{"formula": "triclinic Ga₂Al₃As₃Sb₂", "sg": "P1", "case": "neutral Al(Sb) (next to 3 Al and 1 Ga), calculated in a cell of 30 atoms", "xc": "DFT-PBE", "remark": "doubtful: the moment doesn't fit the electron count, so bands are partly filled on this k-mesh", "total spin moment per cell [μB]": 0.667, "max. atomic spin moment m_s [μB]": 0.060}
{"formula": "CdAs2O6", "sg": "P-31m", "case": "neutral As vacancy, 27-atom cell", "xc": "DFT-PBEsol", "total spin moment per cell [μB]": 5, "max. atomic spin moment m_s [μB]": 0.552}